First-principles data

| Compound | Case | Method | Remark | min. Ni-Al bond distance [angstrom] | Maximum bond distance r_max(Ni–Al) [angstrom] | Lower end of the Ni–Ni bond-length range [angstrom] | Length of the longest nickel–nickel bond [angstrom] | d(Ni–In_ads) [angstrom] |
|---|---|---|---|---|---|---|---|---|
| pristine NiAl(110) | surface Ni atom (bonded to 6 Al and 4 Ni, and to In of the adsorbate; 0.2 Å below the adsorbate-free surface's top heavy atom; one of 2 alike) beside reacted InMe3 (split into C2H6In (on Al and Ni) and CH3 (on Al and Ni)), θ = 1.08 nm⁻² | r²SCAN+rVV10 | other products may be lower | 2.39 | 2.51 | 2.78 | 2.91 | 2.71 |